According to r2SCAN, Mg4Pd5Sn4 (R3m) has an unscreened free-carrier plasma energy ħω_p of 5.93 eV, a lowest unscreened intraband plasma energy over electric-field directions of 5.18 eV, a lowest plasmon energy of 2.62 eV, a width of the transparency window above the plasmon of 0.00 eV, a −ε_1/ε_2 at 633 nm of 2.8 and a solar absorptance α_s (opaque) of 25 %.
According to r2SCAN, Sr2Pd6P (C2/m) has an unscreened free-carrier plasma energy ħω_p of 3.68 eV, a lowest unscreened intraband plasma energy over electric-field directions of 3.13 eV, a −ε_1/ε_2 at 633 nm of 0.06, a solar absorptance α_s (opaque) of 46 %, a visible light transmission (VLT) through a 10 nm film of 35 % and a hyperbolic bandwidth of 0.00 eV.